{"formula": "(0001)-oriented wurtzite Al0.67Sc0.33N between shorted (111)-oriented aluminum electrodes", "case": "12 cation planes thick, ordered alloy with zigzag chains of the rarer cation, fcc Al strained to fit the film, abrupt single-domain model", "xc": "r2SCAN+rVV10", "remark": "not checked against measurements", "mean out-of-plane polar cation–anion off-centring in the bulk material [angstrom]": 0.50}
{"formula": "polar Pca2_1 ZrO2(001) slab between the Ta faces of two TaN(111) electrodes shorted together", "case": "8 cation planes thick, rock-salt TaN strained to fit the film, abrupt single-domain model, polarization counted from cubic fluorite", "xc": "r2SCAN+rVV10", "remark": "not checked against measurements", "mean out-of-plane polar cation–anion off-centring in the bulk material [angstrom]": 0.29}
{"formula": "shorted capacitor of wurtzite Al0.67Sc0.33N (0001) on Pt(111) and under Al(111)", "case": "8 cation planes thick, ordered alloy with zigzag chains of the rarer cation, fcc Pt and fcc Al strained to fit the film, abrupt single-domain model, polarized away from the top interface", "xc": "r2SCAN+rVV10", "remark": "not checked against measurements", "mean out-of-plane polar cation–anion off-centring in the bulk material [angstrom]": 0.50}
{"formula": "RuAl/Hf0.5Zr0.5O2/RuAl capacitor (polar Pca2_1 (001) film, (110) electrodes, short-circuited)", "case": "6 cation planes thick, ordered alloy, CsCl-type RuAl strained to fit the film, abrupt single-domain model, polarization counted from cubic fluorite", "xc": "r2SCAN+rVV10", "remark": "not checked against measurements", "mean out-of-plane polar cation–anion off-centring in the bulk material [angstrom]": 0.29}
{"formula": "ferroelectric Pca2_1 HfO2(001) film sandwiched between Pt(111) electrodes under short-circuit conditions", "case": "8 cation planes thick, fcc Pt strained to fit the film, abrupt single-domain model, polarization counted from cubic fluorite", "xc": "r2SCAN+rVV10", "remark": "not checked against measurements", "mean out-of-plane polar cation–anion off-centring in the bulk material [angstrom]": 0.29}
{"formula": "short-circuited ZrN(111)/Al0.75Sc0.25N(0001)/ZrN(111) capacitor with a wurtzite film and N-terminated electrodes", "case": "8 cation planes thick, ordered alloy with zigzag chains of the rarer cation, rock-salt ZrN strained to fit the film, single domain", "xc": "r2SCAN+rVV10", "remark": "not checked against measurements", "mean out-of-plane polar cation–anion off-centring in the bulk material [angstrom]": 0.55}
{"formula": "ferroelectric Pca2_1 HfO2(001) film sandwiched between W(110) electrodes under short-circuit conditions", "case": "6 cation planes thick, bcc W strained to fit the film, abrupt single-domain model, polarization counted from cubic fluorite", "xc": "r2SCAN+rVV10", "remark": "not checked against measurements", "mean out-of-plane polar cation–anion off-centring in the bulk material [angstrom]": 0.29}
{"formula": "short-circuited SrRuO3/PbTiO3/SrRuO3 (001) capacitor with a tetragonal P4mm film and SrO-terminated electrodes", "case": "13 cation planes thick, ending in TiO2, cubic perovskite SrRuO3 strained to fit the film, abrupt single-domain model, polarity named as it started", "xc": "r2SCAN+rVV10", "remark": "not checked against measurements", "mean out-of-plane polar cation–anion off-centring in the bulk material [angstrom]": 0.41}
{"formula": "(0001)-oriented wurtzite AlN between shorted (111)-oriented platinum electrodes", "case": "10 cation planes thick, fcc Pt strained to fit the film, abrupt single-domain model", "xc": "r2SCAN+rVV10", "remark": "not checked against measurements", "mean out-of-plane polar cation–anion off-centring in the bulk material [angstrom]": 0.59}
{"formula": "polar Pca2_1 ZrO2(001) slab between the Zr faces of two ZrN(111) electrodes shorted together", "case": "8 cation planes thick, rock-salt ZrN strained to fit the film, abrupt single-domain model, polarization counted from cubic fluorite", "xc": "r2SCAN+rVV10", "remark": "not checked against measurements", "mean out-of-plane polar cation–anion off-centring in the bulk material [angstrom]": 0.29}
{"formula": "shorted capacitor of (0001)-oriented wurtzite-type AlN with (001)-oriented, NbO2-terminated SrNbO3 electrodes", "case": "8 cation planes thick, cubic perovskite SrNbO3 strained to fit the film, abrupt single-domain model", "xc": "r2SCAN+rVV10", "remark": "not checked against measurements", "mean out-of-plane polar cation–anion off-centring in the bulk material [angstrom]": 0.59}
{"formula": "short-circuited TiN(111)/Al0.67Sc0.33N(0001)/TiN(111) capacitor with a wurtzite film and Ti-terminated electrodes", "case": "8 cation planes thick, ordered alloy with zigzag chains of the rarer cation, rock-salt TiN strained to fit the film, abrupt single-domain model", "xc": "r2SCAN+rVV10", "remark": "not checked against measurements", "mean out-of-plane polar cation–anion off-centring in the bulk material [angstrom]": 0.50}